Computed values

| compound | symmetry | functional | cell volume per atom [Å3/atom] |
|---|---|---|---|
| monoclinic AlAuMn3O8 | Cm | DFT-PBEsol | 10.3 |